DFT results

compound & symmetry & system & theory & remark & result \\
\hline
luzonite Ga$_3$AlAs$_4$ & - & P$_{\mathrm{Al}}$, alloy with ordered site occupancies & DD-RSH-CAM & a charge may not be stable & lowest stable charge -1 e \\
fluorinated monoclinic HfO$_2$($\bar{1}$11) surface (18.3 F/nm²) & - & surface F atom (bonded to Hf, and to Al of the adsorbate; 0.5 Å below the adsorbate-free surface's top heavy atom) beside intact adsorbed AlMe2Cl, θ = 0.76 nm⁻² & r2SCAN+rVV10 & the surface is metastable, as it has a lower form; a bond of the surface opens & bond length F-Hf 2.03 Å; bond length F-Al (to the adsorbate) 1.85 Å \\
tetragonal SrTiO$_3$(001) with TiO$_2$ termination, initially bare, after exchange of 2.5 O/nm², each for 2 F & - & 1.21 nm² supercell & rev-vdW-DF2//r2SCAN+rVV10 & - & shift of the vacuum level from the unmodified surface (against the potential deep in the slab) 1.04 eV \\
TaSi2 & P6222 & free-standing 1.75 nm thick (0001) film, 8 atomic layers & DFT (r2SCAN) & - & density of states at the Fermi level 0.559 states/(eV atom) \\
reaction of 1,3-cyclohexadiene (chd*) to cyclo[CH$_2$CHCHCHCHCH]* + H* on Cl-covered Ir(111) with 6.8 Cl per nm² & - & 1.03 nm² cell, chd: 1,3-cyclohexadiene & r2SCAN+rVV10//rev-vdW-DF2 & the same calculation in rev-vdW-DF2 missed its lab check on clean surfaces' barriers; the barrier may be too high, as the path starts above the reactants' lowest state; the layer rearranges into a higher form than its reference, and a lower one may exist & activation barrier from the adsorbed reactant 0.57 eV; energy of the transition state less that on the clean surface, both relative to the gas 1.51 eV \\
a-InGaZnO$_4$ (cooling rate 3 K/ps) & - & In atom (with a share of the trapped electrons; neighbours O at 2.18, 2.21 and 2.24 Å; nearest metal Ga at 2.66 Å; 1.88 Å from the defect) at an O vacancy holding one H (charge -1; as H on metal; the missing O was bonded to 1 In, 1 Ga and 1 Zn; nearest metals Ga at 1.6 Å, In at 1.9 Å, Zn at 1.9 Å, Ga at 3.2 Å and In at 3.5 Å) & DFT (r2SCAN) & such values missed their lab check, which had only other elements; a learned potential made the glass; metals trap two of the electrons, and in HSE06 such forms are almost never as stable as charge +1; includes a lasting rearrangement of the glass; the sign means little, as η is near 1 & quadrupole coupling C_Q of ¹¹⁵In -311 MHz; field-gradient asymmetry η 0.93 \\
β-Si$_3$N$_4$(0001) surface terminated with 6.0 NH$_2$ and 6.0 NH per nm² & - & band of the rock of NH2 bonded to Si (mixed with the antisymmetric Si-N stretch of NH bonded to two Si; 3 modes per cell) at the reacting site before the step N-H* + Hf(OMe)4 → N-Hf(OMe)3* + MeOH, 1.5 nm² surface cell & rev-vdW-DF2 & not checked against measurements; less sure, as it couples to atoms that were held & infrared intensity (per cell, field normal to the surface) 5.5 km/mol \\
amorphous Ga-Zn oxide (Ga:Zn = 1:1) & - & Ga atom (bonded to 4 O at 1.82 to 1.89 Å), defect-free, quenched sample 5 & LAK on r2SCAN geometries & such values missed their lab check; a learned potential made the glass & quadrupole coupling C_Q of ⁷¹Ga 14.5 MHz \\
gas-phase ligand exchange SiH2I2 + SiH2I2 → SiHI3 + SiH3I & - & - & PBE0-D3(BJ)//ωB97X-D3(BJ) & not checked against measurements & activation enthalpy at 298 K (from separated reactants, singlet path) 145.0 kJ/mol \\
a-In–Ga–Zn–O with cation ratio In:Ga:Zn = 2:3:1 & - & In atom (with a share of the trapped electrons; neighbours O at 2.13, 2.13, 2.18 and 2.54 Å; nearest metal Ga at 2.62 Å; 1.84 Å from the defect) at an O vacancy holding one H (charge -1; as H on metal; the missing O was bonded to 1 In and 2 Ga; nearest metals Ga at 1.7 Å, In at 1.8 Å, Ga at 2.1 Å, Ga at 3.0 Å and Ga at 3.5 Å) & HSE06 on r2SCAN geometries & such values missed their lab check, which had only other elements; a learned potential made the glass; the structure isn't a minimum in HSE06; metals trap two of the electrons, and in HSE06 such forms are almost never as stable as charge +1; includes a lasting rearrangement of the glass & quadrupole coupling C_Q of ¹¹⁵In -388 MHz; field-gradient asymmetry η 0.33 \\
α-quartz silica & - & Tc$_{\mathrm{Si}}$, μ$_{tot}$(q = +1) = 2 μB, μ$_{tot}$(q = 0) = 1 μB & hybrid DFT (HSE06) & the spin is unsure; such values missed their lab check & relaxation energy (charge +1, from the geometry of charge 0) 1.19 eV; Huang Rhys factor (charge +1, from the geometry of charge 0) 32; effective phonon energy (charge +1, along the +1/0 configuration coordinate) 30 meV; relaxation energy (charge 0, from the geometry of charge +1) 1.20 eV; Huang Rhys factor (charge 0, from the geometry of charge +1) 28; effective phonon energy (charge 0, along the +1/0 configuration coordinate) 34 meV \\
amorphous In-Ga-Zn oxide (In:Ga:Zn = 1:3:2) & - & O atom (bonded to 1 In, 1 Ga and 2 Zn; 3.88 Å from the defect) at interstitial H (charge +1; as a hydroxyl; nearest metals Ga at 2.3 Å, Zn at 2.4 Å, Zn at 2.5 Å, Zn at 2.7 Å and Ga at 2.9 Å) & HSE06 on r2SCAN geometries & such values missed their lab check; a learned potential made the glass; includes a lasting rearrangement of the glass & quadrupole coupling C_Q of ¹⁷O -2.90 MHz \\
monoclinic zirconia & No. 14 & (V$_{\mathrm{O}}$ + Ca$_{\mathrm{Zr}}$) complex, charge +1, spin 1/2, on the O site with 3 Zr at a mean 2.09 Å, about C1 symmetry, nucleus: O with 3 Zr at 2.05 to 2.22 Å, 2.53 Å from the atom with the most spin & PBEsol on HSE06 geometries & this charge is never the stable one & isotropic ¹⁷O hyperfine coupling a -12.3 MHz; axial ¹⁷O hyperfine coupling b (A∥ = a + 2b) -21.4 MHz; quadrupole coupling eQVzz/h of ¹⁷O -2.28 MHz; net spin on the atom (in its Voronoi cell) 0.138 electrons \\
initially bare Si(111), with adatoms and rest atoms (2×2), after adsorbing 3.9 Cl per nm² & - & reaction 1/2 Cl2(g) → Cl(surface), 1.53 nm² cell & RPBE//r2SCAN+rVV10 & r2SCAN+rVV10 missed its lab check on metals & mean reaction energy (from zero up to this coverage) -2.38 eV; mean reaction energy (from 2.6 per nm² up to this coverage) -2.25 eV \\
GaN(0001) (initially 0.75 ML OH + 0.25 ML H$_2$O filling the Ga top sites) with 5.7 Br atoms per nm² in place of OH & - & removal of one surface atom as GaBr3(g), 1.05 nm² supercell & RPBE//r2SCAN+rVV10 & not checked against measurements; a rebuilt layer, which a real surface needn't reach; an upper bound; the polar slab has an unscreened field; the starting surface has a lower form & removal energy (at the easiest site found, with any ligands taken from the surface) 3.76 eV \\
H-terminated diamond(100)-(2×1), one H per dimer atom & - & etch step (*C)2(*CH)CH + CF3(g) → (*C)2(*CH)C• + CHF3(g) (CF3• taking H), cell area 1.01 nm² & transition-state theory on HSE06-D3(BJ)//r2SCAN+rVV10 with a ωB97M-V cluster correction & r2SCAN+rVV10 missed its lab check on barriers; semilocal DFT tends to lower or remove radicals' barriers & log10 of the rate of crossing the barrier in s⁻¹ (from the gas at 1 Torr, per free site, 25 °C) -0.7; log10 of the rate of crossing the barrier in s⁻¹ (from the gas at 1 Torr, per free site, 250 °C) 0.7; log10 of the rate of crossing the barrier in s⁻¹ (from the gas at 1 Torr, per free site, 600 °C) 1.8; log10 of the rate constant of crossing the barrier in s⁻¹ (from the adsorbed state, 25 °C) 8.0 \\
cubic yttrium oxide & No. 206 & Fe$_{\mathrm{Y}}$, charge -2, spin 3/2, on the Y site with 6 O at a mean 2.28 Å, about C1 symmetry, nucleus: Fe with 3 O at 1.96 to 2.14 Å, part of the defect and with the most spin & hybrid DFT (HSE06) & transition-metal guests' couplings missed their lab check; the orbital term is left out, and may be large & principal ⁵⁷Fe hyperfine value (smallest in size) -23.3 MHz; principal ⁵⁷Fe hyperfine value (middle in size) -37.3 MHz; principal ⁵⁷Fe hyperfine value (largest in size) -48.8 MHz; core-polarization part of the isotropic ⁵⁷Fe hyperfine coupling -37.5 MHz \\
3C-gallium phosphide & - & Pt$_{\mathrm{Ga}}$, μ$_{tot}$(q = -2) = 1 μB, μ$_{tot}$(q = -3) = 0 μB & DD-r2SCAN & such values missed their lab check & vertical emission energy if radiative (electron capture at charge -2) 0.09 eV; vertical photoionization energy (electron release from charge -3) 0.44 eV; vertical emission energy if radiative (hole capture at charge -3) 1.91 eV; vertical photoionization energy (hole release from charge -2) 2.26 eV \\
H$_2$O$_2$/NH$_3$ oxidation of the Si-H bond in the SiGe cluster model Si(GeH$_3$)$_3$-H, in water & - & nonconcerted oxidation, 3 additional explicit H₂O, 1 M preformed etchant complex & ωB97M-V/SMD//B3LYP-D4 & this method missed its lab check & electronic energy of the reactant complex relative to the separated reactants -32.5 kJ/mol; electronic energy of the first transition state relative to the separated reactants (Si-O forms) 0.8 kJ/mol; electronic energy of the intermediate relative to the separated reactants (adduct) -12.2 kJ/mol; electronic energy of the product complex relative to the separated reactants -443.8 kJ/mol \\
a Ga dangling bond (backed by two As and one O) near the interface of Al2O3 on cation-terminated In0.5Ga0.5As(001) & - & 0.5 Å into the In0.5Ga0.5As from interface 1, the upper cation-terminated (001) face of In0.5Ga0.5As against Al2O3, total charge 0, reaction: Ga-H + H2O → Ga-OH + H2 & RPBE & one path at one site in one model; the products have a lower arrangement; not checked against measurements & reverse barrier 1.11 eV; reaction energy (final less initial state) -0.02 eV \\
clean Rh(111) single-crystal surface & - & ordered monolayer of the phosphonic acid C11H26NO3P (R-PO(OH)2 → RPO3H* + ½ H2, R = 11-aminoundecyl), surface density 4.6 molecules per nm², 2 in each cell & rev-vdW-DF2 & this kind of calculation missed its lab check; such tilts were far too large & mean tilt of the tails from the surface normal 35 degrees \\
MgCl$_2$ surface with (10$\bar{1}$4) orientation & - & ligand transfer Cl* + SiI(CH3)3 → I* + SiCl(CH3)3, which hands I to a top Mg atom (originally bonded to 5 Cl), 1.56 nm² supercell & ωB97M-V//r2SCAN+rVV10 & r2SCAN+rVV10 missed its lab check on barriers; includes a rearrangement after desorption & overall barrier (largest rise from any state to a later one, desorption included) 1.18 eV \\
fluorinated MgO(111), with 13.1 F per nm² & - & reaction Mg* + 2 F* + HCl(g) → Mg vacancy + MgFCl(g) + HF(g) at a top Mg atom (originally bonded to 3 O and 3 F), 1.22 nm² supercell & RPBE//r2SCAN+rVV10 & r2SCAN+rVV10 missed its lab check on which materials etch & overall reaction energy per atom removed 4.92 eV \\
OH-terminated amorphous Al$_2$O$_3$ (7.2 OH nm⁻²) & - & Cl atom (bonded to Mo) of intact adsorbed MoCl5, θ = 0.90 nm⁻² & r2SCAN+rVV10 & one small patch, and a learned potential made the glass; the surface is metastable, as it has a lower form & bond length Cl-Mo 2.23 Å; height above the adsorbate-free surface's top heavy atom 2.9 Å \\